Simulation summary

crystal & case & method & remark & result \\
\hline
amorphous SiC:H with a hydrogen content of 42 at.% (simulation cell Si40C44H60) & reaction Si-C + CH3OH → Si-OCH3 + H-C of one molecule with one Si-C bond, at one 1.89 Å bond picked for a low product, with the attacked Si bonded to 4 C, and the leaving C to 1 H and 3 Si at angles of 84°, 113° and 116° to the bond, in the product & r2SCAN+rVV10 & the glass is a bond-switching model & Bader charge of the attacked Si 2.90 e; Bader charge of the leaving C -1.36 e; Bader charge of the molecule's O -1.41 e; Bader charge of the transferred H 0.00 e \\
amorphous Si40O70 (SiOₓ, x = 1.75) & reaction Si-Si + HCl → Si-Cl + H-Si of one molecule with one Si-Si bond, IS with molecule adjacent, typical 2.29 Å Si–Si bond with attacked Si (3 O, 1 Si) and leaving Si (3 O, 1 Si, angles to the bond 108°, 109°, 111°) & r2SCAN+rVV10 & the glass is a bond-switching model & Bader charge of the attacked Si 2.20 e; Bader charge of the leaving Si 2.73 e; Bader charge of the molecule's Cl -0.34 e; Bader charge of the transferred H 0.34 e \\